r2SCAN+D3(BJ) gives S2Sb6Se2Te5 (space group C2/m) a lowest optical phonon at the zone centre (negative if imaginary) of -34.11 cm⁻¹.

SevenNet-l3i5 (machine-learned potential) gives BGa4N6Y (space group P3m1) a lowest optical phonon at the zone centre (negative if imaginary) of -173.4 cm⁻¹.

PBEsol predicts that YSc3C2S2 (space group P3m1) has a lowest optical phonon at the zone centre (negative if imaginary) of 95.89 cm⁻¹.

PET-OMat-S (machine-learned potential) gives LaP2Rh2 (space group I4/mmm) a lowest optical phonon at the zone centre (negative if imaginary) of 86.61 cm⁻¹.

PET-OMat-S (machine-learned potential) gives CaIn2O6Sn (space group R3) (at 6 GPa) a lowest optical phonon at the zone centre (negative if imaginary) of 130.3 cm⁻¹.

vdW-DF-cx predicts that ZnIn2 (space group I4/mcm) has a lowest optical phonon at the zone centre (negative if imaginary) of 59.47 cm⁻¹.

PET-OMat-S (machine-learned potential) predicts that NiRhScZn (space group F-43m) has a lowest optical phonon at the zone centre (negative if imaginary) of 157.2 cm⁻¹.

optB88-vdW predicts that Ba2N4SnZr (space group I-4) has a lowest optical phonon at the zone centre (negative if imaginary) of 101.5 cm⁻¹.

LDA gives SnP3 (space group Pmm2) a lowest optical phonon at the zone centre (negative if imaginary) of -235.9 cm⁻¹.

r2SCAN predicts that In3GaPSb3 (space group R3m) (at 2 GPa) has a lowest optical phonon at the zone centre (negative if imaginary) of 28.00 cm⁻¹.

PBEsol predicts that In2AlSb3 (space group Cmc21) has a lowest optical phonon at the zone centre (negative if imaginary) of 31.93 cm⁻¹, a mean lattice thermal conductivity at 300 K of 8.630 W/(m K) and a mean lattice thermal conductivity at 300 K with a single isotope of each element of 8.667 W/(m K).

PBEsol gives MnW3 (space group Cmmm) a lowest optical phonon at the zone centre (negative if imaginary) of 87.29 cm⁻¹.